DFT results

Crystal	Case	Method	Length of the new Zr-H bond in the product [Å]
low-cristobalite SiO2(101) with 4.9 single silanol groups per square nanometre	reaction O-Zr(NMe2)3* → O-ZrH(NMe2)2* + MeN=CH2 (β-hydride elimination; following O-H* + Zr(NMe2)4 → O-Zr(NMe2)3* + HNMe2; the grafted Zr is bonded to one O and one OH of the surface), 1.63 nm² surface cell	r2SCAN+rVV10	1.96